Within LDA on r²SCAN+rVV10 geometries, a freestanding HfO₂ membrane with (110) faces and 8 cation layers, derived from the tetragonal P42/nmc polymorph (indexed on a 3.6 × 3.6 × 5.2 Å cell, with 2 H2O taken up on each face per 26 Å² cell) (remark: the same calculation in r2SCAN+rVV10 missed its lab check; it may have no barrier to the lower form; only metastable) is found to have a surface energy (mean of both faces, relative to the crystal and free H2O at 0 K) of -0.68 J/m² and an energy change from the bare film (per H2O taken up, negative if favorable) of -2.292 eV. a free-standing ZrO₂ slab (parent phase: monoclinic P21/c, orientation: (-101), cation layers: 8) (with 1 × (O added as a peroxide) on each face per 35 Å² cell) was studied in LDA on r²SCAN+rVV10 geometries (remark: not checked against measurements), where its surface energy (mean of both faces, relative to the crystal and free O2 at 0 K) equals 1.50 J/m², its energy relative to the bulk monoclinic (P21/c) phase and free O2 at 0 K equals 413.8 meV per cation, its energy change from the bare film (per O added as a peroxide, taking up O2, negative if favorable) equals -0.039 eV and its magnitude of the difference between its faces' vacuum levels equals 1.04 eV. Within LDA on r²SCAN+rVV10 geometries, an isolated slab with 2 metal-atom layers built from bulk ferroelectric Pca21 Hf₀.₅Zr₀.₅O₂ in the (010) orientation (polar axis c, Hf and Zr in alternate planes, with 2 H2O taken up on each face per 27 Å² cell) (remark: the same calculation in r2SCAN+rVV10 missed its lab check) is found to have a surface energy (mean of both faces, relative to the crystal and free H2O at 0 K) of -0.43 J/m².